Calculated properties

When neutral titanium on the hafnium site in ordered Hf0.5Ti0.5O2 (space group Pmc2_1, no. 26) (24-atom cell) is calculated with r2SCAN, the theoretical maximum bandgap in the neighbourhood of the Fermi energy is 3.111 eV and the theoretical energy gap between occupied and unoccupied states is 3.111 eV. In the lab, Hf0.5Ti0.5O2 (orthorhombic, Pbcn) shows an optical gap of 3.42 eV (film, annealed, indirect allowed transition, XPS Hf:Ti 0.38:0.62, optical absorption). We ran PBE+D3(BJ) on ordered In0.5Ga0.5Se (space group P-3m1, no. 164) and found that its harmonic mean of the directional hole effective masses is 0.143 m_e, its polycrystalline shear modulus in the Voigt-Reuss-Hill approximation is 16.11 GPa, its isotropic Young's modulus in the Voigt–Reuss–Hill (VRH) scheme is 40.61 GPa, its single-crystal elastic constant C11 is 74.12 GPa and its single-crystal elastic constant C12 is 21.77 GPa. When Bi4ZnCdS8 (space group I-4, no. 82) is calculated with PET-OMAD-S (machine-learned potential), the aggregate shear-wave velocity V_S is 1.824 km/s and the Debye temperature derived from elastic moduli is 206.6 K. We ran PBEsol on Ga substituting for Au in PdAu (space group R-3m) (1 in 16) and found that its DOS within ~0.4 eV of E_F is 0.597 states/eV per atom. When the (110) surface of MnPtSb (space group F-43m) (8.8 Å film) is calculated with PBE, the mean distance to the closest neighbouring atom is 2.625 Å, the extent of the slab's atomic coordinates along the surface normal is 6.997 Å and the min. internuclear distance is 2.529 Å. We ran PBE on the (100) surface of GeTiO4 (space group Cmmm) (9.7 Å film) and found that its theoretical band gap is 1.02 eV. We ran PBEsol on Ag3O4 (space group P2_1/c, no. 14) (remark: doubtful) and found that its DOS within ~0.4 eV of E_F is 0.412 states/eV per atom. We ran LDA on selenium at the nitrogen position in BaN2 (space group C2/c, no. 15) (1 in 16) (remark: doubtful: it includes the strain energy of another functional's geometry) and found that its substitution energy E_sub is 1.66 eV.